Calculated properties

CCSD(T)//ωB97X-D3(BJ) run on process e⁻ + P(SiH3)2 → P(SiH3) + SiH3⁻ (dissociative attachment, gas phase) (remark: not checked against measurements) finished: thermodynamic threshold (T = 0 K) = 1.48 eV
CCSD(T)//ωB97X-D3(BJ) run on S⁻ + Te channel in DEA to gaseous TeS (remark: not checked against measurements) finished: thermodynamic threshold (T = 0 K) = 1.10 eV
r²SCAN-D4//ωB97X-D3(BJ) run on the gas-phase ion-pair formation e⁻ + CoHCl2 → CoHCl⁺ (rearranged) + Cl⁻ + e⁻ (remark: not checked against measurements) finished: thermodynamic threshold (T = 0 K) = 8.51 eV
B2GP-PLYP-D3(BJ)//ωB97X-D3(BJ) run on BiO⁺ formation from gas-phase BiOCl (e⁻ + BiOCl → BiO⁺ + Cl + 2e⁻) (remark: not checked against measurements) finished: thermodynamic threshold (T = 0 K) = 10.86 eV
ωB97M-V//ωB97X-D3(BJ) run on AlCl⁺ formation from gas-phase AlCl2 (e⁻ + AlCl2 → AlCl⁺ + Cl + 2e⁻) (remark: not checked against measurements) finished: thermodynamic threshold (T = 0 K) = 12.13 eV
r²SCAN-D4//ωB97X-D3(BJ) run on IrCl3⁺ formation from gas-phase IrFCl3 (e⁻ + IrFCl3 → IrCl3⁺ + F + 2e⁻) (remark: not checked against measurements; a ground state's spin is unsure) finished: thermodynamic threshold (T = 0 K) = 12.77 eV
r²SCAN-D4//ωB97X-D3(BJ) run on formation of the C2HF⁺ fragment ion via e⁻ + CHF=CH → C2HF⁺ + H + 2e⁻ in the gas phase, parent molecule: 2-fluorovinyl radical (remark: not checked against measurements) finished: thermodynamic threshold (T = 0 K) = 13.16 eV
r²SCAN-D4//ωB97X-D3(BJ) run on gas-phase dissociative electron attachment e⁻ + Rh(iPr-amd)(CO)2 → Rh(CO)2 + iPr-amd⁻, iPr-amd: N,N'-diisopropylacetamidinato (remark: not checked against measurements) finished: thermodynamic threshold (T = 0 K) = 2.18 eV
r²SCAN-D4//ωB97X-D3(BJ) run on the gas-phase dissociative electron attachment e⁻ + SnBr2I → SnBrI⁻ + Br (remark: not checked against measurements) finished: thermodynamic threshold (T = 0 K) = -0.14 eV
CCSD(T)//ωB97X-D3(BJ) run on gas-phase dissociative electron attachment e⁻ + SeMe(CF3) → SeMe⁻ + CF3 (remark: not checked against measurements) finished: thermodynamic threshold (T = 0 K) = 1.05 eV
B2GP-PLYP-D3(BJ)//ωB97X-D3(BJ) run on Br⁻ formation via the gas-phase ion-pair process BeBr + e → Br⁻ + Be⁺ + e (remark: not checked against measurements) finished: thermodynamic threshold (T = 0 K) = 8.98 eV
PBE0-D3(BJ)//ωB97X-D3(BJ) run on the gas-phase dissociative ionization e⁻ + SiF3(StBu) → SiF2(StBu)⁺ + F + 2 e⁻ (remark: not checked against measurements) finished: thermodynamic threshold (T = 0 K) = 13.79 eV
B2GP-PLYP-D3(BJ)//ωB97X-D3(BJ) run on dipolar dissociation (DD) channel e⁻ + ZrCl(NH2) → Cl⁻ + [Zr(NH2)]⁺ + e⁻ (gas phase) (remark: not checked against measurements; a ground state's spin is unsure) finished: thermodynamic threshold (T = 0 K) = 7.73 eV
PBE0-D3(BJ)//ωB97X-D3(BJ) run on dipolar dissociation (DD) channel e⁻ + AuF2 → F⁻ + [AuF]⁺ + e⁻ (gas phase) (remark: not checked against measurements) finished: thermodynamic threshold (T = 0 K) = 10.70 eV
r²SCAN-D4//ωB97X-D3(BJ) run on gas-phase dissociative ionization e⁻ + SnMe(OMe)3 → SnMe(OMe)2⁺ + OCH3 + 2 e⁻ (remark: not checked against measurements) finished: thermodynamic threshold (T = 0 K) = 10.06 eV
ωB97M-V//ωB97X-D3(BJ) run on gas-phase reaction e + GaH(OH2) → H2O⁺ + GaH + 2e (remark: not checked against measurements) finished: thermodynamic threshold (T = 0 K) = 12.73 eV
CCSD(T)//ωB97X-D3(BJ) run on dissociative electron ionisation of an isolated ZrHF2 molecule giving neutral ZrHF, F⁺ and 2 outgoing electrons (remark: not checked against measurements) finished: thermodynamic threshold (T = 0 K) = 24.34 eV
r²SCAN-D4//ωB97X-D3(BJ) run on the gas-phase ion-pair formation e⁻ + AlCl2(NMe3) → AlCl(NMe3)⁺ + Cl⁻ + e⁻ (remark: not checked against measurements) finished: thermodynamic threshold (T = 0 K) = 7.12 eV
CCSD(T)//ωB97X-D3(BJ) run on the gas-phase dissociative ionization e⁻ + RuOBr3 → RuOBr2 + Br⁺ + 2 e⁻ (remark: not checked against measurements; some of this molecule's thresholds have a large triples correction; a ground state's spin is unsure; spin-contaminated) finished: thermodynamic threshold (T = 0 K) = 13.52 eV
ωB97M-V//ωB97X-D3(BJ) run on e + Cu(OAc) → Cu+ + OAc- + e (ion-pair production, gas phase) (remark: not checked against measurements) finished: thermodynamic threshold (T = 0 K) = 8.04 eV
B2GP-PLYP-D3(BJ)//ωB97X-D3(BJ) run on gas-phase dissociative electron attachment e⁻ + ZrCpBr → ZrCp⁻ + Br (remark: not checked against measurements) finished: thermodynamic threshold (T = 0 K) = 4.47 eV
r²SCAN-D4//ωB97X-D3(BJ) run on gas-phase dissociative electron attachment e⁻ + SeMe(SMe) → Se(SMe) + CH3⁻ (remark: not checked against measurements) finished: thermodynamic threshold (T = 0 K) = 2.16 eV
CCSD(T)//ωB97X-D3(BJ) run on gas-phase dissociative ionization e⁻ + tBuCOOH → tBu⁺ + HOCO + 2 e⁻, parent molecule: pivalic acid finished: thermodynamic threshold (T = 0 K) = 10.71 eV
r²SCAN-D4//ωB97X-D3(BJ) run on HfHCl⁺ formation from gas-phase HfH2Cl (e⁻ + HfH2Cl → HfHCl⁺ + H + 2e⁻) (remark: not checked against measurements) finished: thermodynamic threshold (T = 0 K) = 10.32 eV
PBE0-D3(BJ)//ωB97X-D3(BJ) run on gas-phase dissociative electron attachment e⁻ + PH2(NEt2) → PH(NEt2)⁻ + H (remark: not checked against measurements) finished: thermodynamic threshold (T = 0 K) = 2.31 eV
B2GP-PLYP-D3(BJ)//ωB97X-D3(BJ) run on H atom elimination from InH3(CO) upon gas-phase electron capture to leave the InH2(CO)⁻ anion (remark: not checked against measurements) finished: thermodynamic threshold (T = 0 K) = 1.62 eV
ωB97M-V//ωB97X-D3(BJ) run on gas-phase dissociative electron attachment e⁻ + Ru(NMe2)2 → Ru(NMe2)⁻ + NMe2 (remark: not checked against measurements; spin-contaminated) finished: thermodynamic threshold (T = 0 K) = 2.10 eV
B2GP-PLYP-D3(BJ)//ωB97X-D3(BJ) run on the gas-phase dissociative electron attachment e⁻ + FeH(CO)3 → Fe(CO)3⁻ + H (remark: not checked against measurements; a ground state's spin is unsure; spin-contaminated) finished: thermodynamic threshold (T = 0 K) = 1.27 eV
PBE0-D3(BJ)//ωB97X-D3(BJ) run on F atom elimination from TiF3(NH3) upon gas-phase electron capture to leave the TiF2(NH3)⁻ anion (remark: not checked against measurements) finished: thermodynamic threshold (T = 0 K) = 5.59 eV
PBE0-D3(BJ)//ωB97X-D3(BJ) run on gas-phase dissociative electron attachment e⁻ + Al(tBu) → Al⁻ + tBu (remark: not checked against measurements) finished: thermodynamic threshold (T = 0 K) = 1.79 eV
PBE0-D3(BJ)//ωB97X-D3(BJ) run on formation of the CO⁺/Co(CO)2(NO)⁻ ion pair in electron collisions with free Co(CO)3(NO) molecules (remark: not checked against measurements) finished: thermodynamic threshold (T = 0 K) = 13.66 eV
ωB97M-V//ωB97X-D3(BJ) run on S atom elimination from H2CS upon gas-phase electron capture to leave the CH2⁻ anion (remark: not checked against measurements) finished: thermodynamic threshold (T = 0 K) = 5.01 eV